Calculated properties

With r2SCAN on HSE06 geometries, we obtain for substitutional indium paired with substitutional sulfur in alpha-germanium (at the measured lattice, charge 0, spin 1/2, about C3v symmetry, nucleus: Ge with 4 Ge at 2.45 to 2.46 Å, 3.92 Å from the atom with the most spin, mean of 6 alike) (remark: the cell is far too small for this state; sensitive to the k-mesh; rough, as it's sensitive to the k-mesh; the isotropic part lacks core polarization) an isotropic ⁷³Ge hyperfine coupling a of -20.1 MHz and an axial ⁷³Ge hyperfine coupling b (A∥ = a + 2b) of -0.56 MHz.